Computed values

crystal & symmetry & case & theory & remark & result \\
\hline
TaNbCu3In3 & P4mm, #99 & - & MS-PBEl & - & cell volume per atom 17 Å3/atom \\
Pd$_{6}$AgAu$_{3}$Sn$_{2}$ & Cm & - & DFT (PBEsol) & - & electronic DOS in a window of about ±0.4 eV centered on the Fermi energy 0.318 states/eV per atom \\
CaAgIn$_{2}$ & Cmcm & - & DFT (PBEsol) & - & cell volume per atom 23 Å3/atom \\
Y$_{2}$ZnPd$_{3}$ & R-3m & - & PET-OMat-S (machine-learned potential) & - & E$_{f}$ -0.8 eV per atom \\
YScAs & P4/nmm & - & DFT (PBEsol) & doubtful: two programs disagree under PBEsol & ρ$_{0λ}$ along c 89.30 10⁻¹⁶ Ω m² \\
TiZn$_{2}$Si & P4/mmm & +2% biaxial strain in the (001) plane & DFT (r2SCAN) & - & calculated energy band gap 0.0 eV \\
Al$_{4}$PAs$_{3}$ & P-4m2 & - & PET-OMat-S (machine-learned potential) & - & lowest Γ-point phonon frequency excluding acoustic modes (imaginary reported as negative) 82.49 1/cm; κ$_{l}$,avg (300 K) 45.88 W m-1 K-1; κ$_{L}$ perpendicular to c at 300 K 50.18 W m-1 K-1; κ$_{L}$ along the c axis at 300 K 37.28 W m-1 K-1; average lattice thermal conductivity of the isotopically pure crystal at 300 K 45.88 W m-1 K-1 \\
CaMg$_{3}$Se$_{4}$ & Cm & -2.4% uniaxial strain along [010] & DFT (r2SCAN) & - & a 15.89 Å; unit cell dimension b 4.222 Å; lattice parameter c 7.633 Å; density 3.161 g/cm³; average nearest-neighbor distance 2.593 Å; shortest Mg–X distance (X in the first shell) 2.539 Å \\
Mo$_{3}$WN$_{4}$ & P-6m2 & +0.8% uniaxial strain along [11-20] & DFT (r2SCAN) & without LO-TO splitting & top zone-centre optical mode 590 1/cm \\
Y$_{2}$HfIn$_{2}$ & Immm & - & DFT (r2SCAN) & - & cell volume per atom 27 Å3/atom \\
Pd$_{3}$PtSi$_{8}$ & Pm-3m & - & SevenNet-0 (machine-learned potential) & - & isotropic aggregate V$_{P}$ 4.874 km/s; polycrystalline transverse sound velocity 1.774 km/s; Debye temperature (elastic) 235.5 K \\
Y$_{2}$Ga$_{2}$AlN$_{5}$ & R3m & - & DFT (PBEsol) & - & calculated energy band gap 1.4 eV \\
Ti$_{4}$TaCo$_{3}$ & P4/mmm & +1.6% uniaxial strain along [110] & TM & - & cell volume per atom 14 Å3/atom \\
YZr$_{3}$N$_{4}$ & Cmmm & - & DFT (r2SCAN) & - & E$_{f}$ -2.0 eV per atom \\
LaZrPd$_{2}$Sb$_{2}$ & P-3m1 & - & DFT (r2SCAN) & - & E$_{f}$ -1.0 eV per atom \\
ZrTiSb & P4/nmm & - & r2SCAN+D3(BJ)-ATM & - & electronic DOS in a window of about ±0.2 eV centered on the Fermi energy 0.640 states/eV per atom \\